Calculated properties

Experimentally, TeZn (F-43m) has an electron affinity of 3.5 eV (approximate value). GGA-PBEsol predicts that the (10-10) face of wurtzite TeZn (film thickness 11.1 Å) has an EA of 3.50 eV.

PET-MAD-S 1.6 (machine-learned potential) predicts that Ge3N8Sn3 (P-6) has a bulk modulus B0 of 112 GPa.

vdW-DF2 predicts that an ultrathin sheet of PdS3Se3Ta2 (Cm) (1 monolayer) has a density of states within about 0.2 eV of the Fermi energy of 0.113 states/eV per atom.

PW91 predicts that the (11-20) face of FeMo2 (P-3m1) (film thickness 6.5 Å) has a net magnetization of 0.83 μ_B/atom.

r²SCAN+D3(BJ) gives C2GeSi4Sn (I-4) a shear modulus (VRH average) of 92.32 GPa, a Young's modulus E in the Hill approximation of 222.6 GPa, a max. Γ phonon freq. (computed cell) of 689.4 cm-1, a Si2CGe–Si2CSn mixing energy (I-42d endmembers as reference) of 29.27 meV/atom, a Poisson's ratio νH in the Hill approximation of 0.206 and a longitudinal sound velocity vl (polycrystalline) of 7.603 km s⁻¹.

PBE+D3(BJ) gives Au4BrCl3 (Imm2) an orientationally averaged effective hole mass (harmonic average) of 0.390 m0, a shear modulus (VRH average) of 3.35 GPa, a Young's modulus E in the Hill approximation of 9.50 GPa, a max. Γ phonon freq. (computed cell) of 319.1 cm-1, an AuCl–AuBr mixing energy (I41/amd endmembers as reference) of -0.233 meV/atom and a Poisson's ratio νH in the Hill approximation of 0.419.

PET-OMAD-S (machine-learned potential) gives the (0001) face of lonsdaleite-type Sn (H-capped slab of thickness 3.8 Å) a surface energy referenced to the bulk and molecular H2 of 0.389 J/m2.

r2SCAN meta-GGA predicts that Au3Sb4Y3 (I-43d) has a calculated widest gap in the density of states around EF of 0.790 eV and a calculated electronic gap between occupied and empty levels of 0.790 eV.

GGA-PBEsol gives the (100) surface of TiNbGeSi3 (C2) (8.4 Å film) an E_surf of 2.05 J/m2.

PBE+D3(BJ) predicts that an ultrathin sheet of Al2I2P2Zn (Fmm2) (1 monolayer) (remark: doubtful) has an EA of 3.38 eV.

PBEsol+D3(BJ) gives a neutral Te vacancy (site 4 of 5) in Sb6SeTe8 (Cm) (30-atom cell) a calculated widest gap in the density of states around EF of 0.303 eV and a calculated electronic gap between occupied and empty levels of 0.303 eV.

GGA-PBEsol predicts that a (11-20)-oriented film of CrNiTe2 (approx. thickness 8 Å, Se instead of the outermost Te) has a density of states within about 0.2 eV of the Fermi energy of 0.739 states/eV per atom, a spin polarisation of the electronic states near the Fermi level of 33.44 % and a highest spin magnetic moment among all atomic sites of 3.275 Bohr magnetons.

r2SCAN meta-GGA gives HfNiSi4Ti2 (Pm) a volume of 15.2 Å³ per atom.

GGA-PBE gives C3Hf2N2NbTi2 (Imm2) (remark: doubtful: it includes the strain energy of another functional's geometry) a Hf2Ti2NbN5–Hf2Ti2NbC5 mixing energy (Imm2 endmembers as reference) of -44.69 meV/atom.

r2SCAN meta-GGA predicts that CdGeO6SnZn (R3) has a volume of 11.3 Å³ per atom.

WC predicts that a neutral germanium vacancy (site 5 of 5) in Ge5Si4Sn3 (P3m1) (36-atom supercell) has a calculated electronic gap between occupied and empty levels of 0.000 eV.